Calculated properties

HfO2 (space group Pbca, #61), (001) surface plane, 15.3 Å thick by GGA-PBE -> computed lowest direct bandgap 3.707 eV [expt.: bulk HfO2 (phase not stated): smallest direct gap 5.9 eV]